Computed values

Compound	Space group	Case	Method	Remark	Result
tetragonal CuInPt2	I4/mmm, no. 139	(100) facet, 8.1 Å film	HSE06	-	average DOS within approximately ±0.2 eV of the Fermi level 0.288 states/eV per atom
tetragonal In4TaTi5	P4/mmm, no. 123	-	HSE06	-	average DOS within approximately ±0.2 eV of the Fermi level 0.497 states/eV per atom
orthorhombic AgHfSc	Pnma, no. 62	(010) facet, 9.5 Å film	HSE06	-	average DOS within approximately ±0.2 eV of the Fermi level 0.693 states/eV per atom
V10Mn	C2/m	(001) surface, 9.7 Å film	r2SCAN	-	average DOS within approximately ±0.2 eV of the Fermi level 1.346 states/eV per atom
cubic InLi2Mg	Fm-3m, no. 225	(110) facet, 7.0 Å film	r2SCAN	-	average DOS within approximately ±0.2 eV of the Fermi level 0.424 states/eV per atom
rhombohedral PSr2	R-3m, no. 166	(10-11) facet, 11.2 Å film	BLYP	-	average DOS within approximately ±0.2 eV of the Fermi level 0.515 states/eV per atom
hexagonal In3La3Pt2Rh	P-62m, no. 189	-	vdW-DF3-opt2	-	average DOS within approximately ±0.2 eV of the Fermi level 0.755 states/eV per atom
Ni2AuInSb	P3m1	(11-20) surface, 8.5 Å film	PBEsol	-	average DOS within approximately ±0.2 eV of the Fermi level 0.545 states/eV per atom
fluorite-type PtSn2	Fm-3m	(110) surface, 9.1 Å film	PBEsol	-	average DOS within approximately ±0.2 eV of the Fermi level 0.320 states/eV per atom
hexagonal Ag3GeSi2Y3	P-62m, no. 189	-	HSE06	-	average DOS within approximately ±0.2 eV of the Fermi level 0.096 states/eV per atom
monoclinic Se8Ta3W	Cm, no. 8	two-dimensional structure, 1 layer	r2SCAN	-	average DOS within approximately ±0.2 eV of the Fermi level 0.436 states/eV per atom
NpAs2	P4/nmm	(100) surface, 3.9 Å film	PBEsol+SOC	-	average DOS within approximately ±0.2 eV of the Fermi level 1.910 states/eV per atom; max. atomic spin moment m_s 2.782 μ_B; largest orbital moment magnitude on any atom 3.328 μ_B
Zr4IrPt	P4/mcc	(101) surface, 8.4 Å film	optB88-vdW	-	average DOS within approximately ±0.2 eV of the Fermi level 1.149 states/eV per atom
CaPtAs	P-6m2	(11-20) surface, 8.4 Å film	r²SCAN+SOC	-	average DOS within approximately ±0.2 eV of the Fermi level 0.494 states/eV per atom
hcp Sn	-	(10-11) facet, 10.2 Å film	HSE03+SOC	-	average DOS within approximately ±0.2 eV of the Fermi level 0.538 states/eV per atom
tetragonal AgHfNb	P4/nmm, no. 129	(001) facet, 9.6 Å film	LDA	-	average DOS within approximately ±0.2 eV of the Fermi level 1.412 states/eV per atom
monoclinic NiSe4V2	C2/m, no. 12	(010) facet, 5.0 Å film	r²SCAN+rVV10	-	average DOS within approximately ±0.2 eV of the Fermi level 0.569 states/eV per atom
orthorhombic Co4NiPt	Pmm2, no. 25	-	PBEsol	-	average DOS within approximately ±0.2 eV of the Fermi level 1.065 states/eV per atom; spin polarization around the Fermi energy -65.71 %; Hill-averaged shear modulus G_H 110.5 GPa; VRH Young's modulus 287.9 GPa; max. atomic spin moment m_s 1.756 μ_B; Poisson's ratio (Voigt–Reuss–Hill average) 0.302
La2Pd2Sn	-	(100) thin film, about 12 Å thick (on the ordered crystal's own axes)	HSE06	-	average DOS within approximately ±0.2 eV of the Fermi level 0.434 states/eV per atom
tetragonal Cu8Sn	I4/mmm, no. 139	(100) facet, 7.8 Å film	MS-B86bl	doubtful	average DOS within approximately ±0.2 eV of the Fermi level 0.332 states/eV per atom
MgLaPd2Ge2	-	(10-10) film, about 8 Å thick (on the ordered crystal's own axes), with Ag for the outermost Pd	TM	doubtful	average DOS within approximately ±0.2 eV of the Fermi level 0.638 states/eV per atom
monoclinic Au3Cu2	C2/m, no. 12	(001) facet, 4.5 Å film	BEEF-vdW	doubtful: the k-mesh, or the interpolation on it, may be too coarse	average DOS within approximately ±0.2 eV of the Fermi level 0.260 states/eV per atom
Ta3Mo	-	(001) film, about 11 Å thick ({332} on the underlying cubic axes)	rMS-RPBEl	-	average DOS within approximately ±0.2 eV of the Fermi level 0.890 states/eV per atom
monoclinic N3O2Zr8	C2/m, no. 12	(110) facet, 11.0 Å film	vdW-DF3-opt2	-	average DOS within approximately ±0.2 eV of the Fermi level 0.709 states/eV per atom